Computed values

r2SCAN meta-GGA gives an O atom (bonded to 3 In and 1 Zn; 3.21 Å from the defect) (the lower in shift of 2 such) at an O vacancy with one H 2.2 Å away (charge -1; as H on metal; the missing O was bonded to 2 In and 1 Zn; the metals nearest to the vacant site are Zn at 1.7 Å, In at 2.0 Å, In at 2.4 Å, Zn at 2.9 Å and Ga at 3.5 Å) in a-InGaZnO (In:Ga:Zn = 2:1:2) (remark: not checked against measurements; a learned potential made the glass; metals trap two of the electrons, and in HSE06 such forms are almost never as stable as charge +1; without the cell's charged background, about 0.2 eV higher per unit of positive charge; with the core hole its sign may differ) a ΔE_B(O 1s, initial state) with respect to the pristine-film O average of 0.13 eV and an initial-state O 1s core-level binding energy shift relative to the same atom in the defect-free structure of 0.22 eV.